Simulation summary

When MoBa<sub>2</sub>O<sub>4</sub> in #139 is calculated with r2SCAN, the volume-normalized absorption cross-section of a small spherical particle in water, averaged over λ = 700–1350 nm is 13.4 μm² per μm³ and the volume-normalized absorption cross-section of a small spherical particle in water, averaged over λ = 400–700 nm is 8.2 μm² per μm³.